Calculations on SrPd2As2 (I4/mmm) (at p = 2 GPa) with DFT (LDA) yield a relative volume variation of -1.899 %.

Calculations on GdTl3 (Pm-3m) with DFT-PBE yield a calculated E_gap of 0.0 eV.

Calculations on BaCaTi2O6 (Fm-3m) with DFT (LDA) yield a calculated E_gap of 1.8 eV.

With DFT-r2SCAN, we obtain for Ti3CoSi8 (Pm-3m) (constrained to the CoNi3Si8 lattice) an average DOS within approximately ±0.4 eV of the Fermi level of 0.509 states/eV per atom.